According to r2SCAN+rVV10, the reaction GeH4(g) → GeH3* + H* (dissociative adsorption) at two neighbouring rebonded atoms at a step's foot (bare Si and bare Si) on clean Si(001)-2×1 with rebonded SB steps (4.73 nm² cell) (remark: this method missed its lab check on barriers; other bonds change too; the steps were kept buckled, though a level form with spins is lower in some methods) has an activation energy with respect to the adsorbed reactant of 0.22 eV. At the RPBE//r2SCAN+rVV10 level, the ligand transfer F* + SiCl2(CH3)2 → Cl* + SiFCl(CH3)2, which hands Cl to a top Si atom (originally bonded to 3 O and 1 F) on F-covered amorphous SiO2 (4.1 F atoms/nm²) (periodic surface cell, 1.45 nm² in area) (remark: r2SCAN+rVV10 missed its lab check on barriers; one patch of a glass that a learned potential made) shows a reaction barrier with respect to the adsorbed reactant of 1.84 eV, a transition-state energy relative to the separated reactants of 2.27 eV, an energy barrier of the back reaction from the adsorbed products of 1.62 eV and an overall energy barrier, desorption included (largest energy rise from any state to any later state) of 2.27 eV.